With r2SCAN+rVV10, we obtain for Mg$_2$Sn$_2$Bi (P2$_1$/m) a free-carrier plasma energy without interband screening of 7.18 eV, a minimum Drude plasma frequency over polarization directions of 5.52 eV, a lowest plasmon energy ħω_pl of 13.06 eV, a −ε′/ε″ (633 nm) of 2.6, a solar energy absorption of an opaque layer of 17 % and a T$_{vis}$ of a 10 nm film of 35 %. Calculations on Ba$_8$Al$_{10}$O$_5$(BO$_3$)$_{12}$ (P$\bar{1}$) with r2SCAN meta-GGA yield a rate of change of the band gap with pressure of 47.9 meV/GPa, a calculated derivative of the band gap with respect to ln V of -3.46 eV, a calculated volume deformation potential of the minimum direct band gap of -3.44 eV and a K of 72.4 GPa. Calculations on Y$_2$Pt (Pnma) with r2SCAN meta-GGA yield a nearest-neighbour Y–Pt distance of 2.81 Å. With r2SCAN meta-GGA, we obtain for Eu$_2$P$_3$O$_{10}$ (Cm) (remark: metallic, and in good metals electrons carry most of the heat) a Pugh ratio (K/G) of 2.04, a P-wave velocity V$_P$ of 5.25 km/s, a transverse wave speed c$_T$ of 2.86 km/s, a Debye-averaged speed of sound of 3.19 km/s, a T$_{Debye}$ of 407 K and a theoretical minimum κ$_L$ of 1.1 W/(m·K). With r2SCAN meta-GGA, we obtain for GaPO$_4$ (P2$_1$) an n-type DOS effective mass of 0.55 m0, a N$_C$ (300 K) of 1e+19 cm⁻³, an energy separation to the next conduction band of 1.60 eV, a m$_h$ of 6.3 m0, an effective hole mass for density of states calculations of 17 m0 and an effective DOS N$_v$ (T = 300 K) of 1.8e+21 cm⁻³. Calculations on Rb$_3$CePr$_2$S$_6$ (C2/m) with r2SCAN+rVV10 yield a nearest-neighbour Ce–S distance of 2.88 Å, a nearest-neighbour Pr–S distance of 2.89 Å and a nearest-neighbour Rb–S distance of 3.34 Å. With r2SCAN meta-GGA, we obtain for Ti$_5$H$_6$ (Immm) an interband contribution to ε$_2$ at 0.5 eV of 42, an interband contribution to ε$_2$ at 0.75 eV of 38, an interband contribution to ε$_2$ at 1 eV of 36, an interband contribution to ε$_2$ at 1.25 eV of 30, an interband contribution to ε$_2$ at 1.5 eV of 21 and an interband contribution to ε$_2$ at 2 eV of 18. Calculations on gamma-K$_2$CO$_3$ with r2SCAN meta-GGA yield an effective mass of electrons of 0.63 m0.